Calculated properties

When the point defect H$_\text{i}^{0}$ in Rh$_5$ZrP in P4/mmm (periodic cell with 28 atoms) is calculated with GGA-PBEsol, the density of electronic states g(E) within roughly 0.4 eV on either side of the Fermi level is 0.666 states/eV per atom.
We ran LDA on AlB2-type VB2 in P6/mmm and found that its density of electronic states g(E) within roughly 0.4 eV on either side of the Fermi level is 0.376 states/eV per atom.
We ran r²SCAN on the point defect Cd$_\text{Pd}$ in GaPdHf$_4$ in P4/mcc (1 of 4 replaced) and found that its density of electronic states g(E) within roughly 0.4 eV on either side of the Fermi level is 0.972 states/eV per atom.
When 4Hb-TaSe$_2$ is calculated with HSEsol, the density of electronic states g(E) within roughly 0.4 eV on either side of the Fermi level is 0.456 states/eV per atom.
When the point defect Se$_\text{S}$ (5-fold site) in In$_3$S$_4$ in P$\bar{1}$ (1 of 20 replaced) is calculated with rev-vdW-DF2, the density of electronic states g(E) within roughly 0.4 eV on either side of the Fermi level is 0.204 states/eV per atom.
When a neutral Cd vacancy in Cd2OTe in I-42d (32-atom cell) is calculated with r²SCAN+D3(BJ), the density of electronic states g(E) within roughly 0.4 eV on either side of the Fermi level is 0.098 states/eV per atom.
When the point defect V$_\text{Sn}^{0}$ in BiSnAg$_2$Te$_4$ in P2/m (periodic cell with 32 atoms) is calculated with GGA-PBEsol, the density of electronic states g(E) within roughly 0.4 eV on either side of the Fermi level is 0.442 states/eV per atom.
When Cu$_5$Pt$_7$ in Pmm2 is calculated with GGA-PBEsol, the density of electronic states g(E) within roughly 0.4 eV on either side of the Fermi level is 0.772 states/eV per atom, the Voigt–Reuss–Hill shear modulus is 78.11 GPa, the Young's modulus (Voigt–Reuss–Hill average) is 210.8 GPa and the polycrystalline Poisson's ratio ν (Hill average) is 0.350.
When Hf4AuS8 in F-43m is calculated with WC, the density of electronic states g(E) within roughly 0.4 eV on either side of the Fermi level is 0.284 states/eV per atom.
We ran GGA-PBEsol on Ti4Zn in Fmmm and found that its density of electronic states g(E) within roughly 0.4 eV on either side of the Fermi level is 1.210 states/eV per atom.
When the point defect Rb$_\text{Ba}$ in Cu$_2$YBaGe$_2$ in P$\bar{3}$m1 (1 of 4 replaced) is calculated with SG4, the density of electronic states g(E) within roughly 0.4 eV on either side of the Fermi level is 0.404 states/eV per atom.
We ran HSE on the point defect Ti$_\text{Mn}$ (6-fold site) in NiMn$_5$S$_8$ in I$\bar{4}$m2 (1 of 10 replaced) and found that its density of electronic states g(E) within roughly 0.4 eV on either side of the Fermi level is 0.212 states/eV per atom, its spin polarization near the Fermi level is 98.64 %, its net spin magnetic moment per cell is 15 μ_B and its highest spin moment of any atom is 4.344 μ_B.
When SnMo$_3$S$_7$Te in P3m1 is calculated with HSE, the density of electronic states g(E) within roughly 0.4 eV on either side of the Fermi level is 0.056 states/eV per atom.
When a neutral Hf vacancy (site 2 of 2) in Hf3TiC4 in Pmmm (32-atom cell) is calculated with GGA-PBEsol, the density of electronic states g(E) within roughly 0.4 eV on either side of the Fermi level is 0.246 states/eV per atom.
When the point defect V$_\text{S}^{0}$ (next to 2 Mo and 1 Ta) in a sheet of Mo$_2$TaS$_6$ (periodic cell with 27 atoms) is calculated with LDA, the density of electronic states g(E) within roughly 0.4 eV on either side of the Fermi level is 0.295 states/eV per atom.
We ran r²SCAN+D3(BJ)-ATM on Mo2As2P in Imm2 and found that its density of electronic states g(E) within roughly 0.4 eV on either side of the Fermi level is 0.244 states/eV per atom.
We ran r²SCAN+rVV10 on a neutral Nb-on-As antisite in TiNbCAs in P-3m1 (32-atom cell) and found that its density of electronic states g(E) within roughly 0.4 eV on either side of the Fermi level is 0.354 states/eV per atom.
When the point defect Co$_\text{Mn}$ in AlB2-type MnB$_2$ in P6/mmm (1 of 8 replaced) is calculated with GGA-PBEsol, the density of electronic states g(E) within roughly 0.4 eV on either side of the Fermi level is 0.362 states/eV per atom, the spin polarization near the Fermi level is 20.81 %, the net spin magnetic moment per cell is 1.998 μ_B and the highest spin moment of any atom is 2.142 μ_B.
We ran r²SCAN+D3(BJ)-ATM on AlPdY in Pnma and found that its density of electronic states g(E) within roughly 0.4 eV on either side of the Fermi level is 0.478 states/eV per atom.
When the point defect Au$_\text{Cu}$ in Al$_2$CuNiCo in P3m1 (1 of 6 replaced) is calculated with SCAN, the density of electronic states g(E) within roughly 0.4 eV on either side of the Fermi level is 0.572 states/eV per atom.
We ran LDA on Ni$_2$Co$_4$Mn in Cm and found that its density of electronic states g(E) within roughly 0.4 eV on either side of the Fermi level is 1.487 states/eV per atom, its spin polarization near the Fermi level is -26.54 % and its highest spin moment of any atom is 1.568 μ_B.
When the point defect Ca$_\text{Ba}$ (14-fold site) in SnBa$_5$Ge$_2$ in Fmmm (1 of 20 replaced) is calculated with HSE, the density of electronic states g(E) within roughly 0.4 eV on either side of the Fermi level is 0.260 states/eV per atom.
When Mg substituting for Nb in AlB2-type NbB2 in P6/mmm (1 in 8) is calculated with r²SCAN, the density of electronic states g(E) within roughly 0.4 eV on either side of the Fermi level is 0.278 states/eV per atom.
We ran GGA-PBEsol on the point defect V$_\text{Sc}^{0}$ in Zr$_2$HfScN$_4$ in P2/m (periodic cell with 32 atoms) and found that its density of electronic states g(E) within roughly 0.4 eV on either side of the Fermi level is 0.252 states/eV per atom.